First-principles data

Calculations on SrPdCuGe2 (space group I-4m2) with GAM yield an average DOS within approximately ±0.4 eV of the Fermi level of 0.457 states/eV per atom.

With DFT-PBEsol, we obtain for a neutral Hf-site vacancy (site 2 of 5) in GaHf12In3 (space group P4/mmm) (32-atom supercell) an average DOS within approximately ±0.4 eV of the Fermi level of 0.829 states/eV per atom.

With hybrid DFT (HSE06), we obtain for a neutral Sc-on-La antisite in Mg6LaSc (space group P4/mmm) (32-atom cell) an average DOS within approximately ±0.4 eV of the Fermi level of 0.441 states/eV per atom.

With hybrid DFT (HSE06), we obtain for Bi substituting for Cu in CuO (space group P42/mmc) (on 1 of 16 sublattice sites) an average DOS within approximately ±0.4 eV of the Fermi level of 0.361 states/eV per atom.

Calculations on Ge substituting for Sb in As2BiSb (space group R3m) (on 1 of 7 sublattice sites) with DFT (r2SCAN) yield an average DOS within approximately ±0.4 eV of the Fermi level of 0.156 states/eV per atom.

With DFT-PBEsol, we obtain for Ge substituting for Bi (site 2 of 2) in Bi2IrLiO6 (space group R3) (on 1 of 6 sublattice sites) an average DOS within approximately ±0.4 eV of the Fermi level of 0.411 states/eV per atom.

With MS0, we obtain for D024 TiPt3 (space group P63/mmc) an average DOS within approximately ±0.4 eV of the Fermi level of 0.474 states/eV per atom.

Calculations on a neutral Sr interstitial in Sr3Pd4Sb4 (space group Pmmm) (33-atom cell) with DFT (r2SCAN) yield an average DOS within approximately ±0.4 eV of the Fermi level of 0.287 states/eV per atom.

Calculations on Pd9AgSn2 (space group P4/mmm) with optPBE-vdW yield an average DOS within approximately ±0.4 eV of the Fermi level of 0.777 states/eV per atom.

Calculations on a neutral O interstitial in Ca8Y (space group I4/mmm) (27-atom supercell) with DFT (r2SCAN) yield an average DOS within approximately ±0.4 eV of the Fermi level of 1.107 states/eV per atom.

Calculations on a neutral Sc-site vacancy (13-fold site) in In3NiSc4 (space group P4/mmm) (32-atom supercell) with DFT-PBEsol yield an average DOS within approximately ±0.4 eV of the Fermi level of 0.694 states/eV per atom, a spin polarisation in the vicinity of the Fermi level of 9.24 % and a largest atomic spin magnetic moment of 0.358 μ_B.

With HISS, we obtain for a neutral Ti-site vacancy (next to 10 Si, 2 Ti and 2 W) in GeSi7Ti3W (space group P2) (36-atom supercell) an average DOS within approximately ±0.4 eV of the Fermi level of 0.247 states/eV per atom.

With hybrid DFT (HSE06), we obtain for Hf substituting for Y in AlMg3Pt2Y3 (space group P31m) (on 1 of 9 sublattice sites) an average DOS within approximately ±0.4 eV of the Fermi level of 0.545 states/eV per atom.

Calculations on Si substituting for Ga (12-fold site) in Ga12PtY4 (space group Im-3m) (on 1 of 24 sublattice sites) with DFT-PBEsol yield an average DOS within approximately ±0.4 eV of the Fermi level of 0.281 states/eV per atom.

Calculations on C substituting for P (4-fold site) in LaCu4P3 (space group P4/mmm) (1 in 12) with DFT-PBEsol yield an average DOS within approximately ±0.4 eV of the Fermi level of 0.335 states/eV per atom.

Calculations on NbS2 (space group R-3m) with HSE06+D3(BJ) yield an average DOS within approximately ±0.4 eV of the Fermi level of 0.443 states/eV per atom.

With AM05, we obtain for a neutral Mg-on-La antisite defect in LaMgRh4 (space group F-43m) (24-atom supercell) an average DOS within approximately ±0.4 eV of the Fermi level of 0.919 states/eV per atom.

Calculations on Sb substituting for Si in IrLaNSi (space group P4/nmm) (on 1 of 8 sublattice sites) with DFT-PBEsol yield an average DOS within approximately ±0.4 eV of the Fermi level of 0.329 states/eV per atom.

With MVS, we obtain for Fe3IrSc2 (space group R-3m) an average DOS within approximately ±0.4 eV of the Fermi level of 0.439 states/eV per atom, a spin polarisation in the vicinity of the Fermi level of -19.75 % and a largest atomic spin magnetic moment of 2.785 μ_B.

Calculations on As3Fe2Ti3Zr (space group Amm2) with DFT (r2SCAN) yield an average DOS within approximately ±0.4 eV of the Fermi level of 0.621 states/eV per atom, a spin polarisation in the vicinity of the Fermi level of -28.10 %, a Hill-averaged shear modulus GH of 78.73 GPa, a polycrystalline Young's modulus (Hill) of 199.6 GPa, a largest atomic spin magnetic moment of 2.319 μ_B and an alloy formation enthalpy from the Amm2 parent compounds Ti4Fe2As3 and Zr4Fe2As3 of -3.530 meV atom⁻¹.

With DFT (r2SCAN), we obtain for a neutral Ti self-interstitial in Sb2TiZr (space group P21) (32-atom supercell) an average DOS within approximately ±0.4 eV of the Fermi level of 0.582 states/eV per atom.

With r²SCAN+D3(BJ)+SOC, we obtain for Mg substituting for Pt in L1₂-ordered AgPt3 (on 1 of 24 sublattice sites) an average DOS within approximately ±0.4 eV of the Fermi level of 0.826 states/eV per atom.

With BEEF-vdW, we obtain for a neutral Hf-on-Rh antisite in Hf2ZrRh (space group P4/mmm) (32-atom cell) an average DOS within approximately ±0.4 eV of the Fermi level of 1.082 states/eV per atom.

With DFT-PBEsol, we obtain for InSbSn (space group F-43m) (remark: doubtful) an average DOS within approximately ±0.4 eV of the Fermi level of 0.350 states/eV per atom.